## CrFe3Ni12 [P4/mmm]
r2SCAN results
chromium electric field gradient (Vzz): -0.69 ×10²¹ V/m²
EFG asymmetry parameter η at the Cr site: 0.00
modulus of the chromium nuclear quadrupole coupling e²Qq/h: 2.52 MHz
highest ν_NQR(Cr): 1.26 MHz

## La2TiPdAs2O2 [P-4m2]
r2SCAN results
pressure coefficient of the band gap dE_g/dP: 3.9 meV/GPa
computed band gap volume deformation potential: -0.33 eV
computed volume deformation potential of the minimum direct band gap: 0.54 eV
hydrostatic bulk modulus: 84.8 GPa